Computed values

ordered Si0.5Sn0.5 in Pmma, No. 51; PBEsol; crystal density 4.569 g/cm3; mean nearest-neighbour distance 2.511 Å; cell length a 4.163 Å; lattice constant b 4.247 Å; c 6.035 Å; average distance from the Sn site to its 4 nearest neighbors 2.675 Å
HfWO5 in Pm, No. 6; PBE; crystal density 7.470 g/cm3; mean nearest-neighbour distance 1.905 Å; cell length a 3.914 Å; lattice constant b 3.825 Å; c 6.659 Å; β (conventional cell) 99.54 °
zirconium germanate in R-3m, No. 166; PBEsol; crystal density 6.326 g/cm3; mean nearest-neighbour distance 2.111 Å; cell length a 3.417 Å; c 17.74 Å; average distance from the Ge site to its 8 nearest neighbors 2.098 Å
yttrium monoxide in F-43m, No. 216, biaxially strained by +1% in the (110) plane; PBEsol; crystal density 4.863 g/cm3; mean nearest-neighbour distance 2.263 Å; shortest bond length from O to its first coordination sphere 2.263 Å; longest O bond length in the first coordination shell 2.269 Å; strain component in the direction normal to (110) -0.806 %
Al2InN3 in P-3m1, No. 164; PBEsol; crystal density 6.014 g/cm3; mean nearest-neighbour distance 2.096 Å; cell length a 3.003 Å; c 7.453 Å; average distance from the Al site to its 6 nearest neighbors 2.071 Å
YAl2B3N6 in P-6m2, No. 187; r2SCAN+D3(BJ); crystal density 3.122 g/cm3; mean nearest-neighbour distance 1.756 Å; cell length a 3.011 Å; c 17.57 Å; average distance from the Y site to its 3 nearest neighbors 1.738 Å
Au4PbBi in F-43m, No. 216, biaxially strained by +1.6% in the (001) plane; PBE; crystal density 14.83 g/cm3; mean nearest-neighbour distance 3.008 Å; shortest bond length from Au to its first coordination sphere 2.857 Å; longest Au bond length in the first coordination shell 2.919 Å; strain component in the direction normal to (001) -2.489 %
cubic STO in Pm-3m, No. 221, uniaxially strained by +2% along [110]; PBEsol; crystal density 5.117 g/cm3; mean nearest-neighbour distance 2.107 Å; shortest bond length from O to its first coordination sphere 1.937 Å; longest O bond length in the first coordination shell 1.960 Å; average lateral strain -0.462 %; vs lab value: unstrained SrTiO3 (Pm-3m): density 5.1 g/cm³ (synthetic, specific gravity)
Fe3Ge in Pm-3m; PBEsol; crystal density 8.569 g/cm3; mean nearest-neighbour distance 2.543 Å; cell length a 3.597 Å; average distance from the Ge site to its 12 nearest neighbors 2.543 Å; vs lab value: a = 3.66 Å (cubic L1_2 (ε1))
Sr2InPS6 in Pmm2; PBEsol; crystal density 3.627 g/cm3; mean nearest-neighbour distance 2.401 Å; cell length a 4.360 Å; lattice constant b 8.536 Å; c 6.317 Å; average distance from the P site to its 5 nearest neighbors 2.201 Å
magnesium tin nitride in P3m1, No. 156; PBEsol; crystal density 5.056 g/cm3; mean nearest-neighbour distance 2.046 Å; cell length a 3.420 Å; c 5.545 Å; average distance from the Sn site to the atoms in its nearest-neighbour shell 1.993 Å
PtCoNi6 in R-3m, No. 166; PBEsol; crystal density 11.28 g/cm3; mean nearest-neighbour distance 2.374 Å; cell length a 3.980 Å; c 19.50 Å; average distance from the Pt site to its 8 nearest neighbors 2.487 Å
SrYPt4C4 in F222; PBEsol (remark: doubtful); crystal density 11.93 g/cm3
Fe2PtPd in P4/mmm, No. 123, ferromagnetic (110) sheets with alternating magnetization; PBE; crystal density 12.30 g/cm3; mean nearest-neighbour distance 2.658 Å
GaAlP2 in Cm; PBEsol; crystal density 3.246 g/cm3; mean nearest-neighbour distance 2.358 Å; cell length a 14.31 Å; lattice constant b 3.848 Å; c 6.662 Å; β (conventional cell) 117.7 °
WHf3Se5Te3 in P3m1; rVV10; crystal density 7.822 g/cm3; mean nearest-neighbour distance 2.755 Å; cell length a 3.688 Å; c 26.97 Å; average distance from the Hf site to its 6 nearest neighbors 2.778 Å